Calculated properties

| crystal | symmetry | system | method | remark | result | measured |
|---|---|---|---|---|---|---|
| rhombohedral CAl4Br6O | R3m, No. 160 | on the lattice of CAl4Cl6O | mBEEF | doubtful | electron effective mass m* 1.22 m_e | - |
| tetragonal La2Y4Li5Ag | I4/mmm, No. 139 | - | DFT-r2SCAN | - | lattice parameter a 5.234 Å; c-axis length 23.34 Å; density ρ 4.030 g/cc; average nearest-neighbor distance ⟨dNN⟩ 3.227 Å | - |
| SnPt3S8 | C2/m | +2.4% biaxial strain in the (100) plane | DFT (LDA) | - | electron effective mass m* 0.37 m_e | - |
| Y6Cu4AgAu | I4/mmm | - | PBEsol+SOC | - | electronic DOS in a window of about ±0.4 eV centered on the Fermi energy 0.726 states/eV per atom | - |
| monoclinic Bi2Sb2Te3S3 | Pm, No. 6 | - | DFT (LDA) | doubtful: it includes the strain energy of another functional's geometry | formation enthalpy -0.22 eV per atom | - |
| trigonal Zr3Si5C8 | P3m1, No. 156 | - | HSEsol | - | computed Eg (direct) 1.400 eV | - |
| orthorhombic Ca2CdPBi | Cmc2_1, No. 36 | -0.75% uniaxial strain along [100] | evGW@r2SCAN | - | computed Eg (direct) 1.195 eV | - |
| tetragonal ordered InAs0.2Sb0.8 | I-4, No. 82 | - | DFT-r2SCAN | - | G_VRH 22.97 GPa; modulus of elasticity (Hill average) 58.92 GPa; elastic stiffness coefficient c11 70.95 GPa; elastic stiffness coefficient c12 29.53 GPa; elastic stiffness coefficient c13 34.84 GPa; elastic stiffness coefficient c33 65.85 GPa | - |
| triclinic C8H9NSe | P-1, No. 2 | - | DFT (LDA) | - | computed energy band gap 1.89 eV | - |
| tetragonal KAg2PO4 | I-42m, No. 121 | - | DFT-r2SCAN | - | computed energy band gap 1.24 eV | - |
| tetragonal C2HgN2 | I-42d, No. 122 | at 6 GPa | r2SCAN+D3(BJ) | - | mh* (harmonic average over directions) 2.532 m_e | - |
| monoclinic Cu3Co4Ag | Cm, No. 8 | on the lattice of Ir3Co4Ag | DFT-PBEsol | - | magnetic moment per atom 0.84 μB/atom | - |
| monoclinic TiWPtCu | Pm, No. 6 | - | DFT-HSE06 | - | computed energy band gap 0.00 eV | - |
| orthorhombic Mg2AsN3 | Cmc2_1, No. 36 | +2.25% shear strain between [100] and [001] | DFT-PBEsol | - | strong-absorption onset (α = 10 μm⁻¹) 3.951 eV; R at 589 nm 16.70 %; 589 nm refractive index 2.382; k at 589 nm 0.000; 193 nm refractive index 2.195; k at 193 nm 1.349 | - |
| rhombohedral KLi2InF6 | R-3, No. 148 | - | DFT-r2SCAN | - | formation enthalpy -3.03 eV per atom | - |
| orthorhombic V3PtB4 | Pmmm, No. 47 | +1.5% biaxial strain in the (001) plane | DFT-r2SCAN | - | volume per atom 9.6 Å^3/atom | - |
| tetragonal strontium tungsten oxide | - | -3% uniaxial strain along [110] | HSE06+BSE | - | EB of the lowest-lying direct exciton 1.791 eV; energy of the lowest optically active exciton 4.609 eV; n at 589 nm including e–h interaction 1.945 | unstrained SrWO4 (scheelite, I41/a): refractive index = 1.8807 (single crystal, at 632.8 nm, along c, minimum deviation prism) |
| trigonal BiGaSO6 | P312, No. 149 | - | DFT-HSE06 | - | G_VRH 77.34 GPa; modulus of elasticity (Hill average) 201.9 GPa; elastic stiffness coefficient c11 324.2 GPa; elastic stiffness coefficient c12 157.5 GPa; elastic stiffness coefficient c13 97.92 GPa; elastic stiffness coefficient c33 237.7 GPa | - |
| tetragonal SmAg2Ge2 | I4/mmm, No. 139 | -1% biaxial strain in the (001) plane | DFT-PBEsol | - | volume per atom 19.6 Å^3/atom | - |
| monoclinic In2SnGeO7 | Cm, No. 8 | - | SG4 | - | volume per atom 13.8 Å^3/atom | - |
| trigonal CaK2Se2 | P-3m1, No. 164 | -0.8% biaxial strain in the (10-10) plane | GLLB-SC | - | electron effective mass m* 0.32 m_e | - |
| HfZrMoTiO8 | P222 | - | r2SCAN+D3(BJ) | - | maximum site-projected spin moment 1.193 μ_B | - |
| monoclinic C6H14Cl4CoSb2 | P2_1/c, No. 14 | - | SCAN+rVV10 | doubtful: it includes the strain energy of another functional's geometry | formation enthalpy -0.20 eV per atom | - |
| orthorhombic europous iodide | Pnma, No. 62 | - | DD-r2SCANH | - | magnetic moment per atom 2.33 μB/atom | - |
| cubic Sr2ScNbO6 | Fm-3m, No. 225 | - | DFT-PBEsol | - | frequency of the lowest Γ-point optical mode (negative values denote imaginary frequencies) -158.7 cm-1 | - |
| LaCoNb2O7Br | P4/mmm | +1.5% biaxial strain in the (001) plane, other dimensions held | DFT-r2SCAN | - | magnetic moment per atom 0.25 μB/atom | - |
| HfAgZn2 | Fm-3m | - | HSE12 | - | bulk modulus B0 108 GPa | - |
| monoclinic MgCrF5 | C2/c, No. 15 | spins up-up-down-down | DFT-r2SCAN | - | maximum site-projected spin moment 2.731 μ_B | - |
| nevskite (bismuth monoselenide) | - | +1.5% uniaxial strain along [1-100], other dimensions held | vdW-DF3-opt1 | - | strain energy per atom 1.201 meV atom⁻¹; uniaxial stress (+ tensile, − compressive) 1.161 GPa | - |
| GaAl2Sb3 | P3m1 | - | PET-OMat-S (machine-learned potential) | - | elastic stiffness coefficient c44 25.55 GPa; Poisson's ratio (Voigt–Reuss–Hill average) 0.250; empirical-model Hv 4.349 GPa; vL (polycrystal) 4.390 km s⁻¹; isotropic aggregate VS 2.534 km s⁻¹; elastic-constant Debye temperature TD 269.1 K | - |
| trigonal MgZn3SeTe3 | P3m1, No. 156 | - | DFT-r2SCAN | - | formation enthalpy -0.71 eV per atom | - |
| orthorhombic SrPd2In | Pmma, No. 51 | +2% biaxial strain in the (001) plane | DFT-r2SCAN | - | lattice parameter a 5.772 Å; lattice constant b 4.558 Å; c-axis length 7.107 Å; density ρ 7.376 g/cc; average nearest-neighbor distance ⟨dNN⟩ 2.793 Å; minimum distance from Pd to its nearest neighbors 2.684 Å | - |